DFT results

GGA-PBEsol gives a two-dimensional crystal of niobium(IV) telluride an enthalpy of formation of -0.40 eV atom⁻¹. PBE+D3(BJ) gives Hf₂S₂SeTe [P3m1, no. 156] an enthalpy of formation of -1.20 eV atom⁻¹. PET-MAD-S 1.6+D3(BJ) (machine-learned potential) gives PbMgSe2 [P3m1] an enthalpy of formation of -0.91 eV atom⁻¹. SevenNet-0 (machine-learned potential) gives Ba₂ScRuO₆ [Fm3̄m, no. 225] an enthalpy of formation of -2.49 eV atom⁻¹. PET-OMat-S (machine-learned potential) gives Pb5Ge2Si5 [P3m1] an enthalpy of formation of 0.22 eV atom⁻¹. GGA-PBEsol predicts that ZrPtNi₂Si₄ [Pm, no. 6] has an enthalpy of formation of -0.55 eV atom⁻¹. SevenNet-l3i5 (machine-learned potential) gives YSc2InN4 [I4/mmm] an enthalpy of formation of -1.28 eV atom⁻¹. GGA-PBEsol gives In₃CuSn [Cm, no. 8] an enthalpy of formation of 0.06 eV atom⁻¹. MACE-MPA-0 (machine-learned potential) gives NbSi₃C₄ [P3m1, no. 156] an enthalpy of formation of -0.15 eV atom⁻¹. DFT-LDA gives MnCrB₇C [Pm, no. 6] (remark: doubtful: it includes the strain energy of another functional's geometry) an enthalpy of formation of -0.17 eV atom⁻¹. PET-OMat-S (machine-learned potential) predicts that Ni4TiAl3 [Im-3m] has an enthalpy of formation of -0.57 eV atom⁻¹. GGA-PBE predicts that Ru₄GeSi [P6̄m2, no. 187] (remark: doubtful) has an enthalpy of formation of -0.01 eV atom⁻¹. GGA-PBEsol gives ZrTa₅C₆ [P3̄m1, no. 164] an enthalpy of formation of -0.74 eV atom⁻¹. GGA-PBEsol predicts that Li4SrSe2I2 [P4/mmm] has an enthalpy of formation of -1.38 eV atom⁻¹. SCAN predicts that Zn₃SeTe₂ [P3m1, no. 156] (remark: doubtful: it includes the strain energy of another functional's geometry) has an enthalpy of formation of -0.55 eV atom⁻¹. MACE-MPA-0 (machine-learned potential) gives SiGe₂C [R3m, no. 160] an enthalpy of formation of 0.34 eV atom⁻¹. vdW-DF-C09 gives InB₃N₄ [Imm2, no. 44] (remark: doubtful: it includes the strain energy of another functional's geometry) an enthalpy of formation of -0.33 eV atom⁻¹. r²SCAN gives SnGe [P6₃mc, no. 186] an enthalpy of formation of 0.05 eV atom⁻¹. GGA-PBEsol gives AlIn [P4/mmm, no. 123] an enthalpy of formation of 0.15 eV atom⁻¹. MACE-MPA-0+D3(BJ) (machine-learned potential) predicts that PbSrZr₂O₆ [Pmm2, no. 25] has an enthalpy of formation of -3.04 eV atom⁻¹. GGA-PBE gives HfWO₅ [Amm2, no. 38] (remark: doubtful: it includes the strain energy of another functional's geometry) an enthalpy of formation of -2.60 eV atom⁻¹. PET-OMAD-S (machine-learned potential) predicts that Lu₄PtAuAg₂ [R3̄m, no. 166] has an enthalpy of formation of -0.73 eV atom⁻¹. GGA-PBE predicts that Sn₄S₇Se [R3m, no. 160] has an enthalpy of formation of -0.38 eV atom⁻¹. MACE-MPA-0 (machine-learned potential) predicts that Sn₄Pb₉Si₃ [P3m1, no. 156] has an enthalpy of formation of 0.31 eV atom⁻¹.